DFT results

r²SCAN+U gives ZnEuSbF (P4/nmm) a mean spins with what they induce (Eu) of 6.99 μB.

r2SCAN gives GdCuPb (P63mc) a log moment slope with log volume of 0.01 and a hydrostatic bulk modulus of 73.8 GPa.

r2SCAN gives Al2Ga9Ag (C2/m) a mean Bader charge (Ag) of -0.55 e, a mean Bader charge (Ga) of -0.11 e and a mean Bader charge (Al) of 0.78 e.

r2SCAN gives ScB3O6 (C2) an electron density of states mass of 4.0 m_e, an effective density of conduction states at 300 K of 2e+20 per cm³, a distance to the next conduction band of 0.67 eV, a hole mass of 2.5 m_e, a hole density of states mass of 2.5 m_e and an effective density of valence states at 300 K of 1e+20 per cm³.

r2SCAN predicts that Ag2Y2Ca (P4/mbm) has an interband ε2 (3 eV) of 4.3 and an interband ε2 (5 eV) of 4.2.

r2SCAN gives Ag2GeF6 (P2_1/c) an electron density of states mass of 0.53 m_e, an effective density of conduction states at 300 K of 9.7e+18 per cm³, a distance to the next conduction band of 2.45 eV, a hole mass of 27 m_e, a hole density of states mass of 17 m_e and an effective density of valence states at 300 K of 1.8e+21 per cm³.

HSE06 predicts that UNdBa2O6 (C2/m) (remark: 4f moments left out) has a sizes of the largest moments within atomic spheres (U) of 0.88 μB.

r²SCAN+rVV10 predicts that AgCeTeS (R-3m) has a volume of 27 Å³/atom.

r²SCAN+rVV10 shifted to the HSE06 gap gives PaLaKS4 (Imma) a refractive index at 589 nm (along a) of 2.27, a refractive index at 589 nm (along b) of 2.11 and a refractive index at 589 nm (along c) of 2.21.

r2SCAN predicts that Sc3Zr4Al (Immm) has an energy of formation of -0.1 eV/atom.

r2SCAN predicts that RhCdRbF6 (Imma) has a field gradient Vzz (Rb) of 0.43 ×10²¹ V/m², a field gradient's asymmetry (Rb) of 0.06, a quadrupole coupling size (Rb) of 1.40 MHz, a highest NQR line (Rb) of 0.702 MHz, a field gradient Vzz (Cd) of 8.15 ×10²¹ V/m² and a field gradient's asymmetry (Cd) of 0.66.

r2SCAN gives Mn4Cr3V (Pmmm) a resistivity times mean free path along worst axis of 17.6 ×10⁻¹⁶ Ω m² and a spin polarisation of current of 80 %.